Calculated properties

Compound  System  Theory  Remark  Result
H-Ge(110) surface with each top Ge atom singly terminated  etch step (*Ge)(*GeH)2Ge• + SF4(g) → (*Ge)(*GeH)2GeF + SF3(g) (the dangling bond taking F from SF4), 1.36 nm² cell  transition-state theory on rev-vdW-DF2//r2SCAN+rVV10  r2SCAN+rVV10 missed its lab check on barriers; semilocal DFT tends to lower or remove radicals' barriers  log₁₀[r(1 Torr, 25 °C)/s⁻¹] for reaction from the gas phase (r per free site) 2.2; log₁₀[r(1 Torr, 250 °C)/s⁻¹] for reaction from the gas phase (r per free site) 2.0; log₁₀[r(1 Torr, 600 °C)/s⁻¹] for reaction from the gas phase (r per free site) 2.1; log10 of the rate constant in s⁻¹ for reaction from the adsorbed state at 25 °C 7.4; log10 of the rate constant in s⁻¹ for reaction from the adsorbed state at 250 °C 9.7; log10 of the rate constant in s⁻¹ for reaction from the adsorbed state at 600 °C 11.0
low quartz SiO$_2$(0001) with 9.7 F per square nanometre  etch step (*O)SiF3 + Cl(g) → *O• + SiClF3(g) (Cl• breaking the last Si-O back bond, from the Si side; once the site has reacted with 1 HF), 1.44 nm² cell  transition-state theory on HSE06-D3(BJ)//r2SCAN+rVV10 with a ωB97M-V cluster correction  r2SCAN+rVV10 missed its lab check on barriers; semilocal DFT tends to lower or remove radicals' barriers; without the halogen atom's spin-orbit coupling  log10 of the rate of passing over the activation barrier in s⁻¹ per available site, gas reactant at 1 Torr, 25 °C -22.6; log10 of the rate of passing over the activation barrier in s⁻¹ per available site, gas reactant at 1 Torr, 250 °C -11.2; log10 of the rate of passing over the activation barrier in s⁻¹ per available site, gas reactant at 1 Torr, 600 °C -5.0
Si(100)-(2×1), with one H on each dimer atom  reaction Si-H* + SiH3(NMe2) → Si-SiH3* + HNMe2 (ligand exchange on a hydrogen-ended surface), 1.18 nm² cell  transition-state theory on RPBE//r2SCAN+rVV10  not checked against measurements  log10 of the pseudo-first-order rate constant (s⁻¹) for reaction of a free site with the gas at 1 Torr and 100 °C -17.3; log10 of the pseudo-first-order rate constant (s⁻¹) for reaction of a free site with the gas at 1 Torr and 200 °C -13.5; log10 of the pseudo-first-order rate constant (s⁻¹) for reaction of a free site with the gas at 1 Torr and 300 °C -11.0; log10 of the pseudo-first-order rate constant (s⁻¹) for reaction of a free site with the gas at 1 Torr and 400 °C -9.3